DFT results

According to DFT (r2SCAN), TiPd9Al2 (P4/mmm) has an unscreened Drude plasma frequency ħω_p of 3.59 eV, a lowest unscreened intraband plasma energy over electric-field directions of 3.01 eV, a plasmonic quality factor −ε_1/ε_2 at 633 nm of 0.04, an opaque-surface solar absorptance α_sol of 37 %, a daylight transmittance of a 10 nm film of 13 % and a width of the hyperbolic region of 0.00 eV.
According to DFT (r2SCAN), Ca2C2I (P-1) has an unscreened Drude plasma frequency ħω_p of 1.87 eV, a lowest unscreened intraband plasma energy over electric-field directions of 0.81 eV, a lowest-energy plasmon of 1.52 eV, a photon-energy span of the clear window above the plasmon of 0.00 eV, an opaque-surface solar absorptance α_sol of 76 % and a daylight transmittance of a 10 nm film of 85 %.